First-principles data

At the CCSD(T)//ωB97X-D3(BJ) level, the gas-phase dissociation GeH3(OiPr) → GeH2(OiPr) + H (remark: not checked against measurements) shows a D_0 of 3.53 eV.

At the r2SCAN+rVV10 level, the etch step (*O)3SiF + CH3F(g) → (*O)2SiF2 + *OCH3 (CH3F breaking the Si-O back bond) on OH-terminated amorphous SiO2 (4.1 OH nm⁻²) (at the Si atom initially bonded to one F (1.58 Å) and three O (1.60, 1.61, 1.63 Å), 1.63 Å bond cleaved, 1.45 nm² surface cell) (remark: one patch of a glass that a learned potential made; one site of one small amorphous model; the reference surface relaxed to a lower form; the surface is metastable, as it has a lower form) shows a shift in the cell's outward dipole moment in the adsorbed-product state, referenced to the surface before the step of -0.07 e Å.